PBE+D3(BJ) gives Na2InAgH4O4 in I-42m an electron effective mass of 0.60 m0.

GGA-PBE gives cubic CoCuFe4O8 in F-43m, No. 216 a computed VBM–CBM gap of 0.00 eV.

GGA-PBE predicts that WC-type TaC has a bulk elastic modulus of 293 GPa. Measurements on TaC (Fm-3m) find a bulk modulus of 330 GPa.

DFT-LDA gives a (11-20) slab of hexagonal Mo3CrN4 in P-6m2, No. 187 (5.6 Å thick layer) (remark: doubtful) an average DOS within approximately ±0.2 eV of the Fermi level of 0.637 states/eV per atom.

PBE+D3(BJ) predicts that a free-standing 2D crystal of CdI2-type MgI2 (3-layer) has an electron effective mass of 0.40 m0.

rev-vdW-DF2 predicts that GeSiCSn in P3m1 has an average DOS within approximately ±0.2 eV of the Fermi level of 0.055 states/eV per atom.

r²SCAN+D3(BJ)-ATM predicts that a Cl atom occupying a Se lattice site (site 2 of 4) in trigonal Pt5S2Se8 in P-3m1, No. 164 (on 1 of 32 sublattice sites) (remark: doubtful: it relaxed to a cell whose proportions differ from the given one's by over 8%) has an average DOS within approximately ±0.4 eV of the Fermi level of 0.151 states/eV per atom.

PBEsol+D3(BJ) gives a (0 0 1) slab of β-CsCl (13.8 Å thick layer) a computed VBM–CBM gap of 4.77 eV. As measured, bulk CsCl (Pm-3m) has a band gap of 8.4 eV (approximate, exciton absorption not clearly separated, optical absorption).

RPBE predicts that trigonal HfMoCN in P3, No. 143 has an average DOS within approximately ±0.4 eV of the Fermi level of 0.309 states/eV per atom.

GGA-PBEsol predicts that a neutral Sn-site vacancy (next to 4 S and 2 Se) in a sheet of SnSSe (simulation box of 27 atoms) (remark: doubtful) has an electron affinity χ of 4.92 eV.

RPBE predicts that a (0 1 0) slab of orthorhombic Ta2AsP in Imm2, No. 44 (10.2 Å thick layer) has a computed VBM–CBM gap of 0.00 eV.

GGA-PBEsol predicts that orthorhombic Y4S3O3 in Pnc2, No. 30 has a ΔE_f of -2.71 eV/atom.

HSE predicts that a neutral W vacancy in WMoS2Se2 in P3m1 (24-atom cell) (remark: doubtful: the moment doesn't fit the electron count, so bands are partly filled on this k-mesh) has a computed HOMO-LUMO energy gap ΔE_HL of 0.000 eV, a total magnetic moment per cell of 1.5 Bohr magnetons and a max. atomic spin moment m_s of 0.146 Bohr magnetons.

GGA-PBE gives a (1 1 0) slab of α-Sn in Fd-3m, No. 227 (11.8 Å thick hydrogen-passivated film) a z_max − z_min of the non-H nuclei in the slab of 9.264 Å and a smallest separation between two non-hydrogen atoms of 2.850 Å.

MACE-MPA-0 (machine-learned potential) gives a neutral Al vacancy (next to 8 Al, 1 Mo and 3 Ti) in TiMoAl6 in C2/m (24-atom cell, from the pure elements) an E_f of 1.90 eV.

DFT-LDA predicts that a (1 1 0) slab of tetragonal HfTi2N2O in I4mm, No. 107 (8.6 Å thick layer) has a surface energy per unit area of 1.51 J m-2.